Computed values

| Compound | Space group | Case | Method | Remark | Result |
|---|---|---|---|---|---|
| monoclinic HfO2 | P21/c | Ca on Hf's site next to Sc on Hf's site | HSE06 | the host may rearrange around Ca_Hf–Sc_Hf(0); the host may rearrange around Ca_Hf(0) | binding energy Eb (neutral defects, positive means attraction) 0.84 eV |
| m-ZrO2 | - | defect pair of a Sr-for-Zr substitution and a Ti-for-Zr substitution (SrZr–TiZr) | PBE0 | the host may rearrange around Sr_Zr–Ti_Zr(0); the host may rearrange around Sr_Zr(0) | binding energy Eb (Sr_Zr⁰ + Ti_Zr⁰ -> (Sr_Zr–Ti_Zr)⁰, positive means attraction) 0.85 eV |